HSE06 hybrid DFT predicts that an Al atom (bonded to 4 O at 1.71 to 1.86 Å; 2.8 Å from the defect's centre; 0.7 Å into the amorphous Al2O3 from the interface) at an O vacancy (charge +2; 0.5 Å into the amorphous Al2O3 from the interface) in a stack of amorphous Al₂O₃ film on amorphous SiO₂ (remark: one small model of the interface; includes a wider rearrangement of the stack) has a ground-state intrinsic atomic orbital charge q_IAO of Al of 1.39 e.
optB88-vdW//rev-vdW-DF2 predicts that the decomposition of chemisorbed or physisorbed CH₃CHCH₃ to surface-bound CH₃CHCH₂ and H on Si/Ti-terminated Ti₅Si₃(0001) (remark: the same calculation in rev-vdW-DF2 missed its lab check; the program warned about an electronic state; the barrier may be too low, as DFT didn't follow the whole path) has an intrinsic activation energy of the surface step, from the adsorbed reactant of 0.86 eV.
ωB97M-V/SMD//B3LYP-D4 with no outer waters gives the aqueous equilibrium [Bi(SO4)(H2O)6]⁺ + SO4²⁻ ⇌ [Bi(SO4)2(H2O)6]⁻ (ligand, in any protonation state: sulfate) (remark: this method missed its lab check; the method's mean absolute error on like measurements is 9.3 log units) a log K for binding at 25 °C of 9.6 and a Δ_rG° at 25 °C of -54.7 kJ mol⁻¹.
PBEsol at r²SCAN's lattice gives the Ti-N pair (TiIn–NO) in cubic indium sesquioxide (charge +2, C1 symmetry, local vibrational mode: the 2nd highest of 2) (remark: its lab check passed, but had no case like this; may lie within the host's longitudinal optical band) an ω_harm of 644 1/cm.